Calculated properties

At the ωB97M-V//PBE0-D3(BJ) level, the gas-phase reaction W((CH3)3CN)2(N(CH3)2)2 → W((CH3)3CN)2(N(CH3)2) + N(CH3)2 (remark: not checked against measurements) shows an enthalpy of reaction at 298 K of 344.6 kJ/mol.

At the transition-state theory on r2SCAN+rVV10 level, the reaction HfI4 → HfI4* (between the inhibitors) at a full inhibitor layer of acetylacetone (enol) (bound by Hacac → C5H7O2* + ½ H2; 2.7 per nm²) on bare (111) face of copper (lateral cell area 1.48 nm², under 10 Pa of gas) (remark: not checked against measurements; from a constrained structure, not a true saddle; the inhibitors move aside, over an unknown barrier; the top may be a constrained point on the way into the layer; with estimated vibrations) shows a lg(A/s⁻¹) for the forward reaction of the adsorbed reactant, T = 250 °C of 12.1 and a log10 of the rate constant from the adsorbed state in s⁻¹ at 250 °C of 10.0.

At the transition-state theory on HSE06-D3(BJ)//r2SCAN+rVV10 level, the etch step (*O)3Si(OH) + H2O(g) + NH3(g) → (*O)2Si(OH)2 + *OH + NH3(g) (H2O breaking the Si-O back bond, with NH3 as the proton's relay) on (101)-oriented α-cristobalite SiO2 with 4.9 single surface silanol groups per square nanometer (cell area 1.63 nm²) (remark: r2SCAN+rVV10 missed its lab check on barriers; the products lie above the transition state) shows a log10 of the rate constant in s⁻¹ for passage from the adsorbed state through the TS at 25 °C of -6.9, a log10 of the rate constant in s⁻¹ for passage from the adsorbed state through the TS at 250 °C of 0.9 and a log10 of the rate constant in s⁻¹ for passage from the adsorbed state through the TS at 600 °C of 4.9.

According to r2SCAN meta-GGA, an In atom (with a share of the trapped electrons; neighbours O at 2.13, 2.18, 2.25 and 2.30 Å; nearest metal In at 2.84 Å; 4.41 Å from the defect) at interstitial H (charge -1; as a hydroxyl; nearest metals In at 2.4 Å, In at 2.5 Å, In at 2.8 Å, In at 2.9 Å and In at 2.9 Å) in amorphous In-Ga-Zn oxide (In:Ga:Zn = 4:1:1) (remark: not checked against measurements; a learned potential made the glass; it may ionize in a larger cell; metals trap two of the electrons, and in HSE06 such forms are almost never as stable as charge +1; includes a lasting rearrangement of the glass; without the cell's charged background, about 0.2 eV higher per unit of positive charge; with the core hole its sign may differ) has an initial-state In 1s binding energy relative to the average for indium in the defect-free film of 0.43 eV and an initial-state ΔBE(In 1s) vs. the same atom without the defect of 0.37 eV.

At the scalar-relativistic r2SCAN level, an isolated Cr⁰–Rb⁰ atom pair (μ < 0 if Rb is δ−, lowest-energy electronic solution found) shows a dipole moment at a separation of 0.6 Å of 2.64 D, a dipole moment at a separation of 0.7 Å of 2.10 D, a dipole moment at a separation of 0.8 Å of 0.97 D, a dipole moment at a separation of 0.9 Å of 0.43 D, a dipole moment at a separation of 1 Å of 0.28 D and a dipole moment at a separation of 1.1 Å of -0.32 D.

According to r2SCAN on r2SCAN+rVV10 geometries, the 180° polarization domain wall on the (010) plane of orthorhombic Hf0.889La0.056Ta0.056O2 (space group No. 29, Pca2_1) (tetragonal distortion pattern preserved across the wall, polar layers aligned, single random configuration of 216 sites) (remark: not checked against measurements; a layer may have turned towards the monoclinic phase) has a DW energy of 282 mJ/m².

At the r2SCAN meta-GGA level, Mg on Zn's site next to Si on Ga's site in InGaZnO4 (P2/m) (Ga and Zn ordered in rows, charge +1, C1 symmetry, local vibrational mode: the 4th highest of 4) (remark: its lab check passed, but had no case like this) shows a Δω_harm (²⁸Si→³⁰Si at defect Si) of -6.5 cm⁻¹.

According to RPBE on rescaled rev-vdW-DF2 geometries, molybdenum incorporated at one Si lattice site 4.5 Å beneath the CoSi2(111) surface (Si-terminated) (remark: the same calculation in rev-vdW-DF2 missed its lab check on pure metals; the thin clean slab is slightly more stable with its upper planes slid) has an E_sub (Mo replacing Si, solid Mo and Si as references) of 0.51 eV and a segregation energy relative to the equivalent site 6.1 Å below the surface (negative if this site is favored) of 0.02 eV.

According to rev-vdW-DF2//r2SCAN+rVV10, the reaction Mg(C5H5)2(g) → MgC5H5* + C5H5* (dissociative adsorption; MgC5H5 goes to the Ga atom and C5H5 to the N atom) at two top atoms that surface each other across a trough (bare Ga and bare N) on clean GaN(11-20) (1.14 nm² cell) (remark: not checked against measurements; one fragment hasn't reached its own site) has an energy of the product relative to the separated reactants of -0.51 eV.

According to dielectric-dependent r2SCAN hybrid on r2SCAN geometries, interstitial H at the Si core of the Frank partial of vacancy type in hexagonal SiC (carborundum) (P6_3mc) (4H polytype, b = 1/4[0001], line direction ⟨11-20⟩, fault plane (0001), lowest-energy core found, one defect every 12.3 Å along the line) (remark: the same calculation in r2SCAN missed its lab check in Si) has an E_b to the dislocation (q = +1, E_b > 0 attractive) of 1.88 eV.

According to B2GP-PLYP-D3(BJ)//ωB97X-D3(BJ), the gas-phase ion-pair formation e⁻ + WCl(NH2) → W(NH2)⁺ + Cl⁻ + e⁻ (remark: not checked against measurements; a ground state's spin is unsure) has a thermodynamic threshold energy at 0 K of 7.94 eV.

According to r2SCAN+rVV10, Mo(CO)6 adsorbed on a full inhibitor layer of HCOOH (bound by HCOOH + OH* → CHO2* + H2O; 4.5 per nm²), less one molecule per cell, on amorphous Al2O3 with 7.2 OH per nm² (1.11 nm² cell) (remark: one patch of a glass that a learned potential made; the slab has a lower form) has a nearest-neighbor distance from the molecule's O to surface Al of 2.70 Å, a Δz of the precursor's Mo from the undisturbed layer's top heavy atom, positive above it of 1.0 Å and a Bader charge of the adsorbate of -0.02 e.

At the DFT (PBEsol) level, Pt on Ru's site in hcp Ru (P63/mmc) (remark: this method missed its lab check) shows a lowest eigenvalue of the elastic dipole tensor (positive for lattice expansion) of 3.0 eV, a median of the three elastic dipole tensor eigenvalues (positive when the crystal tends to expand) of 3.0 eV and a largest eigenvalue of the defect force-dipole tensor (positive when the defect expands the lattice) of 3.9 eV.

According to HSE06 band edges on the r2SCAN+rVV10 line-up, a parallel-plate capacitor of wurtzite-type Al0.67Sc0.33N(0001) with both Al(111) plates grounded (8 cation planes thick, ordered alloy with zigzag chains of the rarer cation, fcc Al strained to fit the film, abrupt single-domain model, with 1/3 O added for each outermost cation at its top interface, polarized away from the top interface) (remark: this method missed its lab check; an electrode reconstructed) has an n-type Schottky barrier with polarisation pointing away from the interface of 2.25 eV, a conduction-band offset from the electrode Fermi level (P toward the interface) of 1.36 eV, a Φ_p (P pointing away from the interface) of 1.72 eV and a depth of the valence-band maximum below the electrode Fermi level (P toward the interface) of 2.62 eV.

According to ωB97X-D3(BJ), the transition state of the gas-phase reaction Ru(EtCp)(dmpd) + Si(OH)4 → Ru(OSi(OH)3)(dmpd) + EtCpH (singlet path; second reactant: a molecular model of a silanol, in a model with no Si-H; surface modeled: silica; EtCpH: 1-ethylcyclopentadiene, dmpd: 2,4-dimethylpentadienyl) has an interatomic distance R(Ru-C) of the cleaving bond of 2.27 Å, a Mayer bond index of the breaking Ru···C bond of 1.16, an interatomic distance R(H-O) of the cleaving bond of 1.25 Å, a Mayer bond index of the breaking H···O bond of 0.35, a d(Ru–O) of the forming bond of 2.06 Å and a Mayer bond order of the developing ruthenium–oxygen bond of 0.34.

According to r2SCAN meta-GGA, cubic C (carbon) (Fd-3m) (under uniaxial tension along [211], all other stress components relaxed) (remark: not checked against measurements) has an engineering strain at the peak of the tensile stress–strain curve of 12.5 %.

According to DFT (PBEsol), aluminum and tantalum co-doped ZrO2, monoclinic P21/c polymorph, 12.5% and 12.5% of cation sites respectively (fully relaxed, single Zr24Al4Ta4O64 SQS) has a one third of the trace of the static dielectric tensor at fixed strain of 21.1, an ε_min^S (static, smallest principal value) of 17.6, an intermediate principal component of the static permittivity tensor (clamped) of 21.9 and a largest principal static relative permittivity ε^S of 23.8.

According to harmonic transition-state theory on optB88-vdW//rev-vdW-DF2, the reaction Pt(MeCp)* → Pt* + (MeCp)* on Pt(111) (remark: the same calculation in rev-vdW-DF2 missed its lab check on barriers) has a log10 of the rate constant of the forward reaction in s⁻¹ at 200 °C of 4.2, a log10 of the rate constant of the forward reaction in s⁻¹ at 300 °C of 5.4, a log10 of the rate constant of the forward reaction in s⁻¹ at 400 °C of 6.2 and a log10 of the site-normalized backward rate constant in s⁻¹ at unit coverages, 300 °C of 9.0.

At the dielectric-dependent range-separated hybrid r2SCAN level, substitutional defect Nb_Hf in an unsupported 1T-HfSe2 sheet one monolayer thick shows a thermodynamically stable charge state with the Fermi level at mid-gap of 0.00 e, an upper end of the range of stable charges of 1 e and a stable charge state, min. of -2 e.

According to r2SCAN+rVV10, a surface Co atom (bonded to H and 9 Co; level with the adsorbate-free surface's top heavy atom; one of 2 alike) beside reacted SiH4 (split into SiH3 (on Co) and H (on Co)) on adsorbate-free Co (0001) facet (adsorbed at a surface density of 1.19 × 10¹⁴ per cm²) (remark: other products may be lower) has a bond distance R(Co–H) of 1.77 Å, a min. Co-Co bond distance of 2.41 Å and a Co-Co bond length (max) of 2.47 Å.

At the ωB97M-V with measured sublimation enthalpies and rev-vdW-DF2's formation energy of the solid level, the reaction Ta((CH3)3CN)(N(CH3)2)3(g) + 3 SiH2Cl2(g) → TaSi2(s) + CH3C(CH2)CH3(g) + 2 CH3NCH2(g) + SiCl2(g) + 2 HCN(g) + 9/2 H2(g) + 4 HCl(g) (remark: this method missed its lab check) shows a reaction enthalpy at 298 K of 9.73 eV.

At the r2SCAN+rVV10 level, lanthanum-doped wurtzite AlN (33.3% of cation sites) ((0001) film, biaxial strain ε = +1%, one Al32La16N48 quasirandom cell, no domain walls) (remark: not checked against measurements) shows an e33 piezoelectric coefficient of 1.25 C/m2, an e31 piezoelectric coefficient of -0.77 C/m2, an e15 piezoelectric coefficient of -0.74 C/m2 and an e31,f of -1.31 C/m2.

According to CCSD(T)//ωB97X-D3(BJ), the oxidative addition reaction Fe(CO)4 + H2 → FeH2(CO)4 in the gas phase (remark: the same calculation in ωB97M-V missed its lab check on activation energies; its basis overbinds saddles with such heavy atoms, so the barrier is probably too low) has a relative enthalpy ΔH of the singlet TS in step 2 of 2 at 298 K (separated reactants as zero) of -87.8 kJ/mol.

At the r2SCAN with semicore states level, an O atom (bonded to 4 Zn at 1.89 to 2.04 Å) in amorphous In-Zn-O with In:Zn = 1:1 (undefected host, quenched structure no. 4) (remark: such values missed their lab check; a learned potential made the glass) shows a ¹⁷O QCC (C_Q) of -2.54 MHz.

According to ωB97M-V/SMD//B3LYP-D4, the first transition state in the aqueous cleavage of the Si-O bond of SiH(OH)2-OSiH3 (a cluster model of hydrogen silsesquioxane) by water (helped by H3PO4) (3 further explicit waters, etchant at 1 mol/L, associative path; at this point: Si-O forms) has a WBI of the Si–O bond to the leaving group of 0.67, an intrinsic atomic orbital partial charge on the central silicon atom of 1.66 e, an IAO partial charge of the leaving oxygen atom of -1.03 e and a WBI(Si–O, forming) of 0.19.

At the PBE0-D3(BJ) level, gaseous SiCl3I shows a molecular dipole of 0.47 D, an energy of the highest occupied molecular orbital (HOMO) of -8.28 eV, a calculated H-L gap of 6.70 eV, a zero-point energy (ZPE) of 17.1 kJ/mol and a standard molar entropy at 298 K of 363 J/(mol K).

At the optB88-vdW//rev-vdW-DF2 level, the reaction (MeCp)* → cyclo[C(CH2)CHCHCHCH]* + H* on Rh(111) (remark: the same calculation in rev-vdW-DF2 missed its lab check) shows an intrinsic activation energy of the surface step, from the adsorbed reactant of 0.47 eV.

At the DFT-LDA level, Y-doped rutile TiO2 with 2 Y replacing Ti and 1 O vacancy per 8 formula units ((101) layer lattice-matched by strain to MoO2, lowest in energy of the arrangements tried, space group P1, parent rutile cell axes, single domain under constant strain at 0 K) (remark: the same calculation in r2SCAN+rVV10 missed its lab check; undoped rutile TiO2 comes out much too soft) shows an effective dielectric constant perpendicular to the film plane over a ±1 MV/cm field range of 35.8, a P_ind normal to the film (E = 1 MV/cm, stiffer sense) of 3.07 μC/cm2 and a stored energy density U (E = 1 MV/cm, out of plane, stiffer polarity) of 1.52 J/cm³.

According to CCSD(T)//ωB97X-D3(BJ), dissociative ionization of gas-phase TeHF by electron impact to give TeF⁺ + H + 2e⁻ (remark: not checked against measurements) has a thermodynamic threshold energy at 0 K of 11.75 eV.

At the HSE06 on r2SCAN geometries level, an O atom (neighbours Ga at 1.87 Å (which has 4 O), Zn at 2.04 Å (4 O), In at 2.19 Å (6 O), In at 2.23 Å (6 O); 2.38 Å from the defect) at interstitial H (charge -1; as H on metal; nearest metals In at 1.8 Å, Zn at 1.8 Å, Ga at 2.8 Å, In at 2.9 Å and Zn at 3.0 Å) in amorphous In-Ga-Zn oxide (In:Ga:Zn = 4:2:3) (remark: such values missed their lab check; a learned potential made the glass; usually not the lowest form at this charge) shows a ¹⁷O QCC (C_Q) of -1.80 MHz and an EFG tensor asymmetry of 0.47.

According to HSE06 on r2SCAN+rVV10 geometries, vacancy-compensated Cd-doped Pca2₁ Hf0.5Zr0.5O2, Cd on 3.12% of cation sites and vacancies on 1.56% of O sites (0 GPa, one Zr16Hf15CdO63 quasirandom supercell, spatially uniform +P to −P switching, cross-plane oxygen motion through Pbcm) (remark: not checked against measurements) has a ferroelectric switching barrier of 178.4 meV per formula unit.

At the ωB97M-V//ωB97X-D3(BJ) level, the gas-phase dissociative electron attachment e⁻ + RuCpMe(CO)2 → RuCp(CO)2⁻ + CH3 (remark: not checked against measurements) shows a thermodynamic threshold energy at 0 K of 0.61 eV.